Task: estimate the HSE06@PBE result for Mg2ZnO3 [P-3m1] (-0.8% axial strain in the [1-100] direction).
Answer: calculated band gap 5.01 eV

Task: estimate the r²SCAN+rVV10 result for V2SSe3 [P3m1] (+2% biaxial strain in the (0001) plane).
Answer: density of states within about 0.2 eV of the Fermi level 0.163 states/eV per atom, spin polarisation near the Fermi level -3.29 % and largest spin moment on one atom 1.100 μB

Task: estimate the DFT-PBE result for AgInSeTe [I212121] (-2.4% biaxial strain in the (001) plane).
Answer: energy relative to the unstrained cell 4.377 meV/atom and mean in-plane stress, positive in tension -0.937 GPa

Q: What does PBE+U give for MnFeBO4 [Pnma]?
A: The volume is 10.5 Å³/atom.

Task: estimate the DFT-PBEsol result for NaLaZr2O6 [P4/mmm] (remark: doubtful).
Answer: hole mass (harmonic mean over directions) 1.341 m_e

Q: What does PBE+U give for RbEuBr3 [Cmcm]?
A: The largest spin moment on one atom is 6.740 μB.

Q: What does rev-vdW-DF2 give for Al2PBr [P-6m2] (at 2 GPa)?
A: The change in volume is -5.537 %.

Task: estimate the DFT-PBEsol result for HfZrMo2O8 [Pmmm].
Answer: calculated band gap 0.17 eV

Task: estimate the MACE-MPA-0 (machine-learned potential) result for HgBa2CuO4 [P4/mmm] ((001)-plane biaxial strain: -1.5%).
Answer: volume 18.6 Å³/atom

Q: What does SevenNet-l3i5 (machine-learned potential) give for W2CuAl5 [P4/mmm] (+1.6% uniaxial strain along [100])?
A: The energy relative to the unstrained cell is -0.313 meV/atom and the uniaxial stress, positive in tension is -0.425 GPa.

Q: What does DFT (LDA) give for a sheet of GeS (+2.4% biaxial strain in its plane)?
A: The hole mass (harmonic mean over directions) is 0.631 m_e.

Task: estimate the DFT-PBE result for Ge7Si [Amm2] (+6.75% shear strain between [001] and [100]) (remark: without LO-TO splitting).
Answer: highest zone-center phonon 380 cm-1

Task: estimate the DFT-PBE result for TaNbO5 [Pmc2_1] (remark: doubtful).
Answer: electron effective mass 0.76 m_e

Task: estimate the SevenNet-0 (machine-learned potential) result for Bi2TiAlO6 [Fm-3m] (remark: without LO-TO splitting).
Answer: highest zone-center phonon 703 cm-1

Q: What does DFT-PBEsol give for Ba2TiPbO6 [P4mm]?
A: The bulk modulus is 123 GPa.

Q: What does SCAN give for HfWMo2N4 [P2/m] (at 4 GPa)?
A: The density of states within about 0.2 eV of the Fermi level is 0.427 states/eV per atom.